First-principles data

compound; symmetry; method; volume [Å³ per atom]
TaSTe; P-6m2; PBE+D3(BJ); 21